DFT results

Formula	Case	Method	Remark	log10 of the net rate per site in s⁻¹ at 250 °C, ignoring competing reactions	log10 of the net rate per site in s⁻¹ at 400 °C, ignoring competing reactions	log10 of the net rate per site in s⁻¹ at 550 °C, ignoring competing reactions
amorphous SiO₂ with 4.1×10¹⁴ OH/cm²	reaction O-[C6H15Si]* + MoCl5 → O-MoCl4* + [C6H15Si]Cl at a full inhibitor layer of butyl(dimethylamino)dimethylsilane (bound by SiMe2(nBu)(NMe2) + H* → SiC6H15* + C2H7N; 2.1 per nm²), supercell area 1.45 nm², p_gas = 10 Pa	transition-state theory on rev-vdW-DF2//r²SCAN+rVV10	not checked against measurements; an unconfirmed saddle; one patch of a glass that a learned potential made; the separated products may be too high; the slab has a lower form; with estimated vibrations	-18.3	-14.3	-11.8